First-principles data

ZrPtSi (F-43m) by DFT (PBEsol) => calculated widest gap near the Fermi level 1.357 eV, calculated gap between filled and empty levels 1.357 eV
CuAu-ordered Ga0.5Al0.5N, point defect V_Ga^×, 32-atom supercell by DFT (PBEsol) => calculated widest gap near the Fermi level 2.131 eV, calculated gap between filled and empty levels 0.552 eV